DFT results

Crystal & Space group & System & Theory & Remark & Result \\
\hline
Sc3Ga2N5 & I-4m2 & - & PBEsol & - & shear modulus (Hill average) 55.77 GPa; Young's modulus (Hill average) 149.9 GPa; elastic constant C11 274.7 GPa; elastic constant C12 68.79 GPa; elastic constant C13 134.8 GPa \\
molybdenum copper oxide (MoCuO4) & Cmmm & - & r2SCAN & doubtful: two programs disagree under PBEsol & lattice constant b 7.230 Å \\
Hf2Zr2C3O & R-3m & - & MACE-MPA-0 (machine-learned potential) & - & energy of formation -1.45 eV/atom \\
Sr3Ag4Si2 & C2/m & - & SG4 & - & density of states within about 0.2 eV of the Fermi level 0.479 states/eV per atom \\
Ba3SSe2 & Immm & +4.5% [001]/[100] shear strain & PBEsol & - & hole mass (harmonic mean over directions) 0.483 m_e; energy relative to the unstrained cell 8.906 meV/atom; shear stress 1.866 GPa \\
lead cadmium tin selenide (PbCdSn2Se4) & P2/m & - & PET-OMAD-S (machine-learned potential) & - & shear modulus (Hill average) 20.68 GPa; Young's modulus (Hill average) 55.10 GPa; Poisson's ratio (Hill average) 0.332; longitudinal speed of sound in a polycrystal 3.425 km/s; transverse speed of sound in a polycrystal 1.718 km/s; elastic Debye temperature 194.0 K \\
VW3Se5Te3 & P3m1 & - & optB88-vdW & - & density of states within about 0.4 eV of the Fermi level 0.545 states/eV per atom; spin polarisation near the Fermi level 7.65 %; largest spin moment on one atom 0.834 μB \\
cobalt silicide (Co4Si) & I4/m & AFM, alternating (001) planes & PBEsol+SOC & doubtful: it includes the strain energy of another functional's geometry & energy relative to the ferromagnetic start -11.19 meV per Co atom \\